compound  symmetry  system  functional  result
RbBeP  P-6m2  -  HSE06  softest optical mode frequency at q = 0 (negative if unstable) 104.5 1/cm
Zr2VC3  P-3m1  -  r2SCAN  average volume per atom 11.6 A^3/atom
Y2InBiO7  Ama2  -  PBEsol  Debye temperature from elastic constants 445.8 K
WSi3C4  Amm2  under biaxial strain of -1.5% in the (001) plane  r2SCAN  distance from silicon to the furthest atom in its first coordination sphere 1.955 Å; perpendicular strain ε⊥ along the (001) normal 1.305 %